Calculated properties

r²SCAN gives HfVZn2 (R3m, #160) (non-spin-polarized) a mass per unit volume of 9.74 g/cm³, a cohesive energy Ec of 3.66 eV/atom and an electronic density of states at the Fermi level N(EF) of 0.603 per eV per atom.
r²SCAN+rVV10 gives ScMnInBi3 (P63mc, #186) a formation enthalpy of -0.21 eV/atom.
r²SCAN+rVV10 predicts that CoO(OH) (R3m, #160) has a net magnetic moment μ of 0.00 μB per atom.
r²SCAN gives CaYMn2O6 (Pmc21, #26) a net magnetic moment μ of 0.70 μB per atom.
r²SCAN predicts that LaCu2 (I41/amd, #141) has a calculated band gap of 0.00 eV.
r²SCAN gives Mn2SiC (P63/mmc, #194) a G-modulus of 109 GPa and a modulus of elasticity of 274 GPa.
r²SCAN gives PdGeO3 (R-3, #148) (non-spin-polarized) a mass per unit volume of 4.17 g/cm³ and a cohesive energy Ec of 4.49 eV/atom.
r²SCAN predicts that Cu2Mg2O3 (Pm, #6) has a net magnetic moment μ of 0.01 μB per atom.
r²SCAN+rVV10 gives Sn2WO4 (P42/mcm, #132) a formation enthalpy of -1.58 eV/atom.
r²SCAN gives FeCoAu2 (P4mm) a mass per unit volume of 14.57 g/cm³, a decomposition energy (negative if stable) of 21 meV/atom, a cohesive energy Ec of 4.15 eV/atom and an electronic density of states at the Fermi level N(EF) of 0.31 per eV per atom.
r²SCAN predicts that LaAu2O (P4/nmm, #129) has a mass per unit volume of 11.09 g/cm³, a cohesive energy Ec of 5.12 eV/atom and an electronic density of states at the Fermi level N(EF) of 0.355 per eV per atom.
r²SCAN gives CoBeB (P21/m, #11) a mass per unit volume of 5.69 g/cm³, a cohesive energy Ec of 5.03 eV/atom and an electronic density of states at the Fermi level N(EF) of 0.331 per eV per atom.